Calculations on Ti4Al2Bi (space group P4/nmm) with DFT (PBEsol) yield an area-weighted mean surface energy from the Wulff construction of 1.18 J m⁻², a percentage of total facet area from the dominant form in the equilibrium morphology of 46 %, a flatness of the equilibrium crystal habit of 2.11, an elongation of the Wulff polyhedron of 1, an equilibrium morphology sphericity of 0.84 and a formation energy ΔEf for a 5 nm crystallite of -0.130 eV per atom.